Simulation summary

Y3AlO6 (R-3), neutral Al-on-Y antisite, 40-atom cell, from the pure elements | DFT-LDA (remark: doubtful: it includes the strain energy of another functional's geometry) | defect formation energy 3.34 eV
rhombohedral K1 O8 S2 V1 (R-3), neutral interstitial S (S_i), vs. pure elements, 36 atoms/cell | r²SCAN | defect formation energy 3.45 eV
CaMgCu2P2 (P-3m1), neutral Ca interstitial, 24-atom cell, from the pure elements | DFT-LDA (remark: doubtful: it includes the strain energy of another functional's geometry) | defect formation energy 1.20 eV
Lu2Ge2O7 (C2/m), neutral Lu vacancy, 33-atom cell, from the pure elements | r²SCAN+rVV10 | defect formation energy 16.06 eV
tetragonal Ga1 Pd3 Pt12 (P4/mmm), neutral Pd antisite on the Pt site (Pd_Pt) (site 4 of 5), vs. pure elements, 32 atoms/cell | PET-MAD-S 1.6 (machine-learned potential) | defect formation energy -0.12 eV
monoclinic Co2 Fe3 Ni4 Pt3 (Pm), neutral Co vacancy defect (Vac_Co) (next to 4 Fe, 2 Ni and 6 Pt), vs. pure elements, 24 atoms/cell | r²SCAN (remark: doubtful: it includes the strain energy of another functional's geometry) | defect formation energy 1.12 eV
rhombohedral Nb2 S8 Ta1 W1 (R3m), neutral Ta antisite on the Nb site (Ta_Nb) (site 2 of 2), vs. pure elements, 36 atoms/cell | r²SCAN+D3(BJ) | defect formation energy -0.01 eV
trigonal Ge3 Mg4 O16 Sn3 (P3m1), neutral O vacancy defect (Vac_O) (next to 3 Ge and 1 Mg), vs. pure elements, 26 atoms/cell | r²SCAN | defect formation energy 5.29 eV
rhombohedral Au3 Ba2 (R-3m), neutral interstitial O (O_i), 35-atom supercell, Au-rich conditions | GGA-PBEsol | defect formation energy -3.18 eV
tetragonal Hf1 N6 Ti5 (P4/mmm), neutral N vacancy defect (Vac_N) (site 3 of 4), vs. pure elements, 48 atoms/cell | GGA-PBEsol | defect formation energy 2.85 eV
Hf2ZrSn2Se10 (P-1), neutral Zr-on-Hf antisite, 30-atom cell, from the pure elements | r²SCAN+D3(BJ) (remark: doubtful: it includes the strain energy of another functional's geometry) | defect formation energy -0.07 eV
YBr3, neutral Br-on-Y antisite in a sheet, 32-atom cell, Br-rich | HSE (remark: doubtful: it includes the strain energy of another functional's geometry) | defect formation energy 2.81 eV